First-principles data

[transition-state theory on rev-vdW-DF2//r2SCAN+rVV10] bare TiN(100), reaction [CH3O3S]* + MoCl5 → Cl* + [CH3O3S]MoCl4* at a full inhibitor layer of methanesulfonic acid (bound by MeSO3H → CH3SO3* + ½ H2; 5.6 per nm²), 1.78 nm² cell, gas at 10 Pa (remark: not checked against measurements; from a constrained structure, not a true saddle; with estimated vibrations): log10 of the reaction probability at 400 °C = -36.1